Compound	Space group	Case	Method	¹⁷O principal hyperfine coupling constant (smallest in magnitude) [MHz]	Principal component of A(¹⁷O) with the second-largest magnitude [MHz]	Largest-magnitude principal value of the ¹⁷O hyperfine tensor [MHz]	Core correction A1c to the ¹⁷O Fermi-contact hyperfine coupling [MHz]
monoclinic hafnia	P2₁/c	Nb_Hf-Si_Hf, charge 0, spin 1/2, about C1 symmetry, nucleus: O with 1 Nb at 2.01 Å and 2 Hf at 2.15 to 2.18 Å, 2.01 Å from the atom with the most spin	HSE06	-3.37	4.72	7.93	0.00